Li2PdH6 (space group No. 225) was studied in DFT-r2SCAN, where its hole mass (harmonic mean over directions) equals 0.623 m_e.

B2NP (space group No. 115) was studied in DFT (LDA), where its hole mass (harmonic mean over directions) equals 0.257 m_e.

Within DFT-r2SCAN, Mg3Zn3S4Te2 (space group No. 156) is found to have a hole mass (harmonic mean over directions) of 0.450 m_e.

InGa5Al2As8 (space group R3m) was studied in HLE16, where its hole mass (harmonic mean over directions) equals 0.238 m_e.

Within DFT-r2SCAN, In2Ga3P3S3 (space group No. 25) is found to have a hole mass (harmonic mean over directions) of 0.956 m_e.

Within DFT-r2SCAN, Ca2Zn3Se5 (space group R3m) is found to have a hole mass (harmonic mean over directions) of 0.498 m_e.

Within DFT-r2SCAN, ReAlSn (space group No. 129) (remark: doubtful: the gap is so narrow that the bands may be inverted) is found to have a hole mass (harmonic mean over directions) of 0.306 m_e.

Y3Sc2AlN6 (space group No. 123) was studied in HLE17, where its hole mass (harmonic mean over directions) equals 0.414 m_e.

Sr4SeTeS2 (space group No. 65) was studied in LDA+SOC, where its hole mass (harmonic mean over directions) equals 0.353 m_e, its shear modulus (Hill average) equals 31.14 GPa, its Young's modulus (Hill average) equals 77.31 GPa, its highest zone-centre vibration of the computed cell equals 202.2 cm⁻¹, its energy of mixing from Sr4SeTe3 and Sr4SeS3 in the Cmmm structure equals 48.21 meV/atom and its Poisson's ratio (Hill average) equals 0.241.

Within TASK, Ba2AuP (space group Fm-3m) is found to have a hole mass (harmonic mean over directions) of 0.313 m_e.

BaCaPH (space group P63mc) was studied in mBJ, where its hole mass (harmonic mean over directions) equals 2.215 m_e.

BaSr2CdTe4 (space group P2/m) was studied in DFT-PBEsol, where its hole mass (harmonic mean over directions) equals 0.274 m_e, its shear modulus (Hill average) equals 15.78 GPa, its Young's modulus (Hill average) equals 41.22 GPa, its Poisson's ratio (Hill average) equals 0.306 and its longitudinal speed of sound in a polycrystal equals 3.216 km/s.